Simulation summary

formula & system & method & remark & result \\
\hline
cleavage of hydrogen from surface-bound CH$_{2}$NH$_{2}$, with CHNH$_{2}$ and H both staying adsorbed, on C54-TiSi$_{2}$(111) terminated by silicon & - & optB88-vdW//rev-vdW-DF2 & the same calculation in rev-vdW-DF2 missed its lab check & forward barrier E$_{a}$,fwd, referenced to the adsorbed reactant 1.05 eV \\
the reaction SiCl2CH3* → CH3* + SiCl2* on Si-terminated IrSi(011) (axes b < a < c) & - & RPBE//rev-vdW-DF2 & - & forward barrier E$_{a}$,fwd, referenced to the adsorbed reactant 0.94 eV \\
SiH$_{2}$OH(a) → SiHOH(a) + H(a) on the Ru(0001) facet & - & optB88-vdW//rev-vdW-DF2 & the same calculation in rev-vdW-DF2 missed its lab check; a bond is so stretched that an adsorbate may be little more than its pieces & forward barrier E$_{a}$,fwd, referenced to the adsorbed reactant 0.00 eV \\
CH$_{2}$NH* → CH$_{2}$N* + H* on Al/Co-terminated CoAl(110) & - & r2SCAN+rVV10//rev-vdW-DF2 & the same calculation in rev-vdW-DF2 missed its lab check; the slab's lower magnetic state isn't used & forward barrier E$_{a}$,fwd, referenced to the adsorbed reactant 0.76 eV; E$_{TS}$ relative to the gas-phase reactant -1.62 eV \\
reaction Rh(Cp)* → Rh* + (Cp)* on Rh(111) precovered with 7.9 CO per nm² & 1.01 nm² cell & rev-vdW-DF2 & this method missed its lab check on clean surfaces' barriers; a lower path may have been missed; DFT didn't follow the whole path & forward barrier E$_{a}$,fwd, referenced to the adsorbed reactant 1.67 eV; reverse activation barrier from the separately adsorbed products 1.01 eV \\
the reaction Mo(NH3)(CO)3* → Mo(NH3)(CO)2* + CO* on Mo/N-terminated β-Mo2N(001) & - & r2SCAN+rVV10//rev-vdW-DF2 & the same calculation in rev-vdW-DF2 missed its lab check; only an estimate, as no saddle converged & forward barrier E$_{a}$,fwd, referenced to the adsorbed reactant 0.23 eV \\
reaction Si(CH3)(N(C(CH3)(NCH3))(CH3))* → SiN(C(CH3)(NCH3))(CH3)* + CH3* on Ir(111) & - & RPBE//rev-vdW-DF2 & - & forward barrier E$_{a}$,fwd, referenced to the adsorbed reactant 1.56 eV \\
the reaction Ti(CH3)(NH3)Cl3* → Ti(CH3)(NH2)Cl3* + H* on N/Ti-terminated TiN(100) & - & r2SCAN+rVV10//rev-vdW-DF2 & the same calculation in rev-vdW-DF2 missed its lab check & forward barrier E$_{a}$,fwd, referenced to the adsorbed reactant 1.47 eV \\
COH(ads) → CO(ads) + H(ads) on Si-terminated RhSi(011) (MnP type, axes b < a < c) & - & optB88-vdW//rev-vdW-DF2 & the same calculation in rev-vdW-DF2 missed its lab check & forward barrier E$_{a}$,fwd, referenced to the adsorbed reactant 0.37 eV \\
reaction SiH3* → SiH2* + H* on Si-terminated ZrSi2(021) (axes c < a < b) & - & r2SCAN+rVV10//rev-vdW-DF2 & the same calculation in rev-vdW-DF2 missed its lab check & forward barrier E$_{a}$,fwd, referenced to the adsorbed reactant 0.50 eV \\
RuSi(110) (CsCl type, Ru/Si-terminated): cyclo[C(CH$_{2}$CH$_{3}$)(SiI)CHCHCHCH]* → cyclo[C(CH$_{2}$CH$_{3}$)(Si)CHCHCHCH]* + I* & - & r2SCAN+rVV10//rev-vdW-DF2 & the same calculation in rev-vdW-DF2 missed its lab check; close to its periodic image, so may depend on the cell's size; DFT didn't follow the whole path & forward barrier E$_{a}$,fwd, referenced to the adsorbed reactant 0.27 eV \\
reaction MoH2Cp2* → MoHCp2* + H* on Mo(111) & - & RPBE//rev-vdW-DF2 & it probably has a faster way to split & forward barrier E$_{a}$,fwd, referenced to the adsorbed reactant 0.13 eV; E$_{TS}$ relative to the gas-phase reactant -1.28 eV \\
BHBr$_{2}$(a) → BHBr(a) + Br(a) on the W(110) facet & - & r2SCAN+rVV10//rev-vdW-DF2 & the same calculation in rev-vdW-DF2 missed its lab check & forward barrier E$_{a}$,fwd, referenced to the adsorbed reactant 0.05 eV; E$_{TS}$ relative to the gas-phase reactant -3.11 eV \\
reaction Ni(CO)4* → Ni(CO)3* + CO* on Al/Ni-terminated NiAl(110) precovered with 5.3 CH3 per nm² & 0.94 nm² cell & optB88-vdW//rev-vdW-DF2 & the same calculation in rev-vdW-DF2 missed its lab check on clean surfaces' barriers; the layer rearranges into a lower form than its reference; counts from the reactant's rearranged layer; the top may be too high, as its layer is in a higher form than the reactant's & forward barrier E$_{a}$,fwd, referenced to the adsorbed reactant 0.24 eV \\
the reaction CHC(CH)OH* → CHCOH* + CH* on Ni(111) & - & optB88-vdW//rev-vdW-DF2 & the same calculation in rev-vdW-DF2 missed its lab check; the barrier may be too low, as DFT didn't follow the whole path & forward barrier E$_{a}$,fwd, referenced to the adsorbed reactant 0.82 eV \\
the reaction AlH(CH3)2I* → Al(CH3)2I* + H* on Al-terminated θ-CuAl2(001) & - & rev-vdW-DF2 & this method missed its lab check & forward barrier E$_{a}$,fwd, referenced to the adsorbed reactant 0.37 eV \\
reaction HI* → H* + I* on Si-terminated TiSi(210) (axes b < c < a) & - & rev-vdW-DF2 & this method missed its lab check; the saddle is mainly another motion than the bond's breaking & forward barrier E$_{a}$,fwd, referenced to the adsorbed reactant 0.14 eV; E$_{TS}$ relative to the gas-phase reactant -0.53 eV \\
CH$_{2}$C(a) → CHC(a) + H(a) on the Cu(111) facet & - & r2SCAN+rVV10//rev-vdW-DF2 & the same calculation in rev-vdW-DF2 missed its lab check & forward barrier E$_{a}$,fwd, referenced to the adsorbed reactant 1.03 eV \\
SiI$_{3}$N(C(CH$_{3}$)(NCH(CH$_{3}$)$_{2}$))(CH(CH$_{3}$)$_{2}$)* → iPr-amd* + SiI$_{3}$* on the Si-terminated NiSi$_{2}$(111) surface & iPr-amd: N,N'-diisopropylacetamidinate & optB88-vdW//rev-vdW-DF2 & the same calculation in rev-vdW-DF2 missed its lab check; a lower, chelated state may have been missed & forward barrier E$_{a}$,fwd, referenced to the adsorbed reactant 1.59 eV \\
reaction Hacac* → acac* + H* on Ni/Si-terminated NiSi(111) & Hacac: acetylacetone (enol), acac: acetylacetonate & rev-vdW-DF2 & this method missed its lab check & forward barrier E$_{a}$,fwd, referenced to the adsorbed reactant 0.32 eV; E$_{TS}$ relative to the gas-phase reactant -1.40 eV \\
reaction Al(CH3CH(CH2)CH3)(Me-amd)* → Al(CH3CH(CH2)CH3)* + Me-amd* on Al-terminated RuAl(100) & Me-amd: N,N'-dimethylacetamidinate & r2SCAN+rVV10//rev-vdW-DF2 & the same calculation in rev-vdW-DF2 missed its lab check & forward barrier E$_{a}$,fwd, referenced to the adsorbed reactant 0.73 eV \\
loss of one H atom from adsorbed MoO(OH)Cl$_{2}$ to the surface, forming MoO$_{2}$Cl$_{2}$* and H*, on Si-terminated MoSi$_{2}$(112) in the tetragonal phase & - & RPBE//rev-vdW-DF2 & - & forward barrier E$_{a}$,fwd, referenced to the adsorbed reactant 1.37 eV \\
reaction TaI* → Ta* + I* on N-terminated ε-TaN(10-11) & - & r2SCAN+rVV10//rev-vdW-DF2 & the same calculation in rev-vdW-DF2 missed its lab check & forward barrier E$_{a}$,fwd, referenced to the adsorbed reactant 0.42 eV \\
SiH$_{3}$CH$_{2}$CHCH$_{2}$* → SiH$_{2}$CH$_{2}$CHCH$_{2}$* + H* on Co/Si-terminated CoSi(100) & - & rev-vdW-DF2 & this method missed its lab check; the barrier may be too low, as DFT didn't follow the whole path; it probably has a faster way to split & forward barrier E$_{a}$,fwd, referenced to the adsorbed reactant 0.24 eV; E$_{TS}$ relative to the gas-phase reactant -1.98 eV \\